According to r2SCAN+rVV10//rev-vdW-DF2, the reaction Ru(PhEt)(chd)* → Ru(chd)* + PhEt* on Ru(10-11) (PhEt: ethylbenzene, chd: 1,3-cyclohexadiene) (remark: this method puts whole depositions too far uphill) has a ΔE_rxn (species adsorbed separately) of -3.48 eV.